- 4H-SiC(0001), with one OH on each top Si atom, ordered monolayer of the aminosilane C10H12F5NSi (O-H* + R-SiMe2(NMe2) → O-SiMe2R* + HNMe2, R = pentafluorophenyl), 3.05 molecules per nm², 2 per cell: rev-vdW-DF2 (remark: this kind of calculation missed its lab check; on the hexagonally stacked one of this polytype's two terraces; such tilts were far too large) average inclination of the tails to the substrate normal 26.5 degrees
- unmodified silver (111), ordered monolayer of the alkyne C20H38 (R-C≡CH → RCC* + ½ H2, R = octadecyl), molecular coverage 5.56 nm⁻², 2 per periodic cell: rev-vdW-DF2 (remark: this kind of calculation missed its lab check; such tilts were far too large) average inclination of the tails to the substrate normal 18.5 degrees
- bare RuO2(110), ordered monolayer of the alcohol C4H10O (R-OH → RO* + H*, R = butyl, H* on a surface anion), 3.4 molecules per nm², 2 per cell: rev-vdW-DF2 (remark: this kind of calculation missed its lab check; r2SCAN+rVV10's magnetism here may be an artefact; such tilts were far too large; without spin, though the layer may be magnetic) average inclination of the tails to the substrate normal 58.5 degrees
- clean RuAl(110) surface, ordered monolayer of the carboxylic acid C8H8O2 (R-COOH → RCOO* + ½ H2, R = benzyl), molecular coverage 3.19 nm⁻², 2 per periodic cell: rev-vdW-DF2 (remark: this kind of calculation missed its lab check; r2SCAN+rVV10's magnetism here may be an artefact; such tilts were far too large; a ring has leant over, and binds through its carbons) average inclination of the tails to the substrate normal 85.5 degrees
- unmodified gold (111), ordered monolayer of the alkyne C14H26 (R-C≡CH → RCC* + ½ H2, R = dodecyl), molecular coverage 5.49 nm⁻², 2 per periodic cell: rev-vdW-DF2 (remark: this kind of calculation missed its lab check; such tilts were far too large; without the herringbone reconstruction) average inclination of the tails to the substrate normal 17.5 degrees
- unmodified tantalum (110), ordered monolayer of the sulfonic acid C18H38O3S (R-SO3H → RSO3* + ½ H2, R = octadecyl), molecular coverage 3.72 nm⁻², 2 per periodic cell: rev-vdW-DF2 (remark: this kind of calculation missed its lab check; such tilts were far too large) average inclination of the tails to the substrate normal 48 degrees
- clean GaN(10-10) surface, ordered monolayer of the alcohol C10H5F17O (R-OH → RO* + H*, R = 1H,1H,2H,2H-perfluorodecyl, H* on a surface anion), molecular coverage 2.43 nm⁻², 2 per periodic cell: rev-vdW-DF2 (remark: this kind of calculation missed its lab check; such tilts were far too large) average inclination of the tails to the substrate normal 53.5 degrees
- unmodified copper (110), ordered monolayer of the carboxylic acid C11H5F17O2 (R-COOH → RCOO* + ½ H2, R = 1H,1H,2H,2H-perfluorodecyl), molecular coverage 3.19 nm⁻², 2 per periodic cell: rev-vdW-DF2 (remark: this kind of calculation missed its lab check; such tilts were far too large) average inclination of the tails to the substrate normal 37.5 degrees
- unmodified rhodium (111), ordered monolayer of the thiol C11H24S (R-SH → RS* + ½ H2, R = undecyl), molecular coverage 4.6 nm⁻², 2 per periodic cell: rev-vdW-DF2 (remark: this kind of calculation missed its lab check; such tilts were far too large) average inclination of the tails to the substrate normal 37 degrees
- bare monoclinic HfO2(-111), ordered monolayer of the phosphonic acid C12H11O3P (R-PO(OH)2 → RPO3H* + H*, R = biphenyl-4-yl, H* on a surface anion), 4.58 molecules per nm², 2 per cell: rev-vdW-DF2 (remark: this kind of calculation missed its lab check; such tilts were far too large) average inclination of the tails to the substrate normal 9 degrees
- unmodified niobium (110), ordered monolayer of the amine C12H27N (R-NH2 → RNH2*, R = dodecyl), molecular coverage 5.21 nm⁻², 2 per periodic cell: rev-vdW-DF2 (remark: this kind of calculation missed its lab check; such tilts were far too large) average inclination of the tails to the substrate normal 24 degrees
- bare β-Ga2O3(010), ordered monolayer of the amine C6H7N (R-NH2 → RNH2*, R = phenyl), molecular coverage 2.91 nm⁻², 2 per periodic cell: rev-vdW-DF2 (remark: this kind of calculation missed its lab check; such tilts were far too large) average inclination of the tails to the substrate normal 30.5 degrees
- bare ZnO(10-10) in the wurtzite structure, ordered monolayer of the carboxylic acid C5H10O2 (R-COOH → RCOO* + H*, R = butyl, H* on a surface anion), molecular coverage 4.47 nm⁻², 3 per periodic cell: rev-vdW-DF2 (remark: this kind of calculation missed its lab check; such tilts were far too large) average inclination of the tails to the substrate normal 43 degrees
- clean AlN(10-10) surface, ordered monolayer of the amine C18H39N (R-NH2 → RNH2*, R = octadecyl), molecular coverage 2.59 nm⁻², 2 per periodic cell: rev-vdW-DF2 (remark: this kind of calculation missed its lab check; such tilts were far too large; protons moved, so the layer isn't quite the equation's product) average inclination of the tails to the substrate normal 62 degrees
- unmodified palladium (111), ordered monolayer of the phosphonic acid C8H19O3P (R-PO(OH)2 → RPO3H* + ½ H2, R = octyl), molecular coverage 4.36 nm⁻², 2 per periodic cell: rev-vdW-DF2 (remark: this kind of calculation missed its lab check; r2SCAN+rVV10's magnetism here may be an artefact; such tilts were far too large) average inclination of the tails to the substrate normal 36 degrees
- bare rutile SnO2(110), ordered monolayer of the phosphonic acid C8H19O3P (R-PO(OH)2 → RPO3H* + H*, R = octyl, H* on a surface anion), 3.11 molecules per nm², 2 per cell: rev-vdW-DF2 (remark: this kind of calculation missed its lab check; sensitive to the slab's thickness; such tilts were far too large; a proton has passed between the heads, so the equation gives their average form) average inclination of the tails to the substrate normal 57 degrees
- bare CoSi2(111), ending in a Si-Co-Si trilayer, ordered monolayer of the carboxylic acid C11H5F17O2 (R-COOH → RCOO* + ½ H2, R = 1H,1H,2H,2H-perfluorodecyl), 2.34 molecules per nm², 2 per cell: rev-vdW-DF2 (remark: this kind of calculation missed its lab check; such tilts were far too large) average inclination of the tails to the substrate normal 57.5 degrees
- α-quartz SiO2(0001) with 9.7 geminal silanols per nm², ordered monolayer of the silanetriol C6H3F5O3Si (O-H* + R-Si(OH)3 → O-Si(OH)2R* + H2O, R = pentafluorophenyl), 3.25 molecules per nm², 2 per cell: rev-vdW-DF2 (remark: this kind of calculation missed its lab check; such tilts were far too large; the silanes aren't cross-linked; includes a rearrangement of the surface) average inclination of the tails to the substrate normal 41.5 degrees
- diamond(111) fully terminated by H, one H per top-layer C atom, ordered monolayer of the alkyne C12H5F17 (C-H* + R-C≡CH → C-CH=CHR*, R = 1H,1H,2H,2H-perfluorodecyl), molecular coverage 3.65 nm⁻², 2 per periodic cell: rev-vdW-DF2 (remark: this kind of calculation missed its lab check; such tilts were far too large) average inclination of the tails to the substrate normal 30.5 degrees
- clean NiAl(110) surface, ordered monolayer of the carboxylic acid C7H5F9O2 (R-COOH → RCOO* + ½ H2, R = 1H,1H,2H,2H-perfluorohexyl), molecular coverage 2.47 nm⁻², 2 per periodic cell: rev-vdW-DF2 (remark: this kind of calculation missed its lab check; such tilts were far too large) average inclination of the tails to the substrate normal 61.5 degrees
- rutile GeO2, clean (110) surface, ordered monolayer of the phosphonic acid C12H27O3P (R-PO(OH)2 → RPO3H* + H*, R = dodecyl, H* on a surface anion), molecular coverage 4.2 nm⁻², 3 per periodic cell: rev-vdW-DF2 (remark: this kind of calculation missed its lab check; sensitive to the slab's thickness; such tilts were far too large; not every molecule is bonded to the surface; a proton has passed between the heads, so the equation gives their average form) average inclination of the tails to the substrate normal 39.7 degrees
- bare Al(111), ordered monolayer of the carboxylic acid C7H6O2 (R-COOH → RCOO* + ½ H2, R = phenyl), 4.15 molecules per nm², 2 per cell: rev-vdW-DF2 (remark: this kind of calculation missed its lab check; such tilts were far too large) average inclination of the tails to the substrate normal 7.5 degrees